Calculated properties

Task: estimate the optB88-vdW result for a (1 1 0)-oriented surface of AgInSn2 (P4/mmm, tetragonal) (film thickness 9.3 Å) (remark: doubtful: it includes the strain energy of another functional's geometry).
Answer: surface energy γ 0.41 J/m^2

Q: What does PET-MAD-S 1.6 (machine-learned potential) give for a (0 1 0)-oriented surface of TaNb2 (Cmmm, orthorhombic) (film thickness 6.9 Å)?
A: The surface energy γ is 2.42 J/m^2.

Task: estimate the HSE result for a (1 1 0)-oriented surface of K3BAs2 (C2/c, monoclinic) (film thickness 12.6 Å).
Answer: surface energy γ 0.22 J/m^2

Task: estimate the HSE result for the (10-11) surface of La2Pd6In (P-3m1) (15.5 Å film) (remark: doubtful: it includes the strain energy of another functional's geometry).
Answer: surface energy γ 1.06 J/m^2

Q: What does HSE03 give for a (11-20)-oriented surface of ScZrSnC (P-6m2, hexagonal) (film thickness 6.7 Å) (remark: doubtful: it includes the strain energy of another functional's geometry)?
A: The surface energy γ is 1.84 J/m^2.

Q: What does GGA-PBEsol give for a (1 0 0)-oriented surface of InAl4P5 (I-4, tetragonal) (film thickness 17.5 Å)?
A: The surface energy γ is 1.55 J/m^2.

Q: What does PET-OMat-S (machine-learned potential) give for a (10-10)-oriented surface of Hf2V3Fe (P63/mmc, hexagonal) (film thickness 4.4 Å)?
A: The surface energy γ is 2.22 J/m^2.

Task: estimate the PET-OMAD-S (machine-learned potential) result for a (0 1 0)-oriented surface of Ta6W5Mo (Immm, orthorhombic) (film thickness 6.8 Å).
Answer: surface energy γ 3.10 J/m^2

Q: What does GGA-PBEsol give for the (110) surface of ScHfIr2 (P4/mmm) (6.6 Å film)?
A: The surface energy γ is 2.02 J/m^2.

Task: estimate the GGA-PBEsol result for a (11-20)-oriented surface of Cr4AuGeC2 (P-6m2, hexagonal) (film thickness 4.3 Å).
Answer: surface energy γ 2.47 J/m^2

Task: estimate the SevenNet-l3i5 (machine-learned potential) result for a (1 0 0)-oriented surface of Sn2Te5 (C2/m, monoclinic) (film thickness 5.8 Å).
Answer: surface energy γ 0.09 J/m^2

Task: estimate the TM result for a (1 0 0)-oriented surface of CrB-type zirconium monosilicide (film thickness 9.3 Å) (remark: doubtful: it includes the strain energy of another functional's geometry).
Answer: surface energy γ 2.68 J/m^2

Task: estimate the r²SCAN result for a (1 1 0)-oriented surface of InGaBi2 (C2/m, monoclinic) (film thickness 8.5 Å) (remark: doubtful: it includes the strain energy of another functional's geometry).
Answer: surface energy γ 0.39 J/m^2

Task: estimate the HSE result for a (1 0 0)-oriented surface of Cd5Se3Te2 (I-4m2, tetragonal) (film thickness 8.8 Å).
Answer: surface energy γ 0.26 J/m^2

Q: What does PET-OMAD-S (machine-learned potential) give for a (10-11)-oriented surface of RuIr4 (R-3m, rhombohedral) (film thickness 4.7 Å)?
A: The surface energy γ is 2.98 J/m^2.

Q: What does PET-OMat-S (machine-learned potential) give for a (1 1 0)-oriented surface of MgAgP (F-43m, cubic) (film thickness 10.7 Å)?
A: The surface energy γ is 0.65 J/m^2.

Q: What does r²SCAN give for a (1 0 0)-oriented surface of CuZn3Ga (Cmcm, orthorhombic) (film thickness 4.3 Å)?
A: The surface energy γ is 0.91 J/m^2.

Q: What does SevenNet-0 (machine-learned potential) give for a (0 1 0)-oriented surface of MoRhP (Pnma, orthorhombic) (film thickness 7.8 Å)?
A: The surface energy γ is 1.28 J/m^2.

Task: estimate the GGA-PBEsol result for a (0 0 1)-oriented surface of Ba3Si2As4 (C2/c, monoclinic) (film thickness 9.7 Å).
Answer: surface energy γ 0.39 J/m^2

Task: estimate the HISS result for a (1 0 0)-oriented surface of In8Al (I4/mmm, tetragonal) (film thickness 15.2 Å) (remark: doubtful: it includes the strain energy of another functional's geometry).
Answer: surface energy γ 0.43 J/m^2

Task: estimate the HSE result for a (0 0 1)-oriented surface of CoAsTe (P213, cubic) (film thickness 11.8 Å).
Answer: surface energy γ 0.91 J/m^2

Task: estimate the GGA-PBEsol result for a (0 1 0)-oriented surface of Fe5NiAl6 (Cmmm, orthorhombic) (film thickness 6.0 Å).
Answer: surface energy γ 2.40 J/m^2

Task: estimate the MEAM (force field) result for a (1 0 0)-oriented surface of Pt7Ni4 (P-1, triclinic) (film thickness 13.6 Å).
Answer: surface energy γ 2.07 J/m^2

Q: What does DFT-LDA give for a (1 0 0)-oriented surface of Tl2PdHgCl6 (C2/m, monoclinic) (film thickness 10.3 Å) (remark: doubtful: it includes the strain energy of another functional's geometry)?
A: The surface energy γ is 0.13 J/m^2.

Task: estimate the DFT-LDA result for a (1 1 0)-oriented surface of TiMnRuSn (F-43m, cubic) (film thickness 6.5 Å) (remark: doubtful: it includes the strain energy of another functional's geometry).
Answer: surface energy γ 2.17 J/m^2

Task: estimate the mBEEF result for a (10-11)-oriented surface of Cr8Ru5 (R-3m, rhombohedral) (film thickness 7.9 Å) (remark: doubtful: it includes the strain energy of another functional's geometry).
Answer: surface energy γ 2.90 J/m^2

Q: What does r2SCAN+D3(BJ)-ATM give for the (100) surface of ScCuOS (P4/nmm) (14.4 Å film) (remark: doubtful: the cells may differ in a second way, such as a distortion that only some of them made, so their differences needn't come from the stated change)?
A: The surface energy γ is 1.02 J/m^2.

Q: What does GGA-PBEsol give for a (1 0 0)-oriented surface of BeZn3Se4 (I-42m, tetragonal) (film thickness 5.5 Å)?
A: The surface energy γ is 1.12 J/m^2.

Q: What does PET-OMAD-S (machine-learned potential) give for a (1 1 0)-oriented surface of TiTa2Nb2 (C2/m, monoclinic) (film thickness 8.7 Å)?
A: The surface energy γ is 2.38 J/m^2.

Q: What does r2SCAN+SOC give for a (0001)-oriented surface of Mo3InS3 (P63/m, hexagonal) (film thickness 4.4 Å) (remark: doubtful: it includes the strain energy of another functional's geometry)?
A: The surface energy γ is 0.90 J/m^2.

Q: What does EAM (force field) give for a (1 1 0)-oriented surface of Ta4WMo (P4/mmm, tetragonal) (film thickness 9.1 Å)?
A: The surface energy γ is 2.09 J/m^2.

Task: estimate the HISS result for a (0 1 0)-oriented surface of Cs2Se (cesium selenide) (Fdd2, orthorhombic) (film thickness 14.4 Å) (remark: doubtful: it includes the strain energy of another functional's geometry).
Answer: surface energy γ 0.06 J/m^2